At the r2SCAN level, zinc blende cobalt mononitride shows a shear modulus G of 56 GPa and a Young's modulus of 152 GPa. According to r2SCAN, kesterite-type Li2CuPS4 has a magnetic moment per atom of 0.00 Bohr magnetons per atom. At the r2SCAN level, a neutral copper monovacancy in Al8 Cu9 Rh1 in P-3m1, no. 164 (Cu-rich) shows a defect formation enthalpy ΔHf of 0.14 eV. According to r²SCAN+rVV10, Sb1 Sc1 Se3 in Fddd, no. 70 has a magnetic moment per atom of 0.00 Bohr magnetons per atom.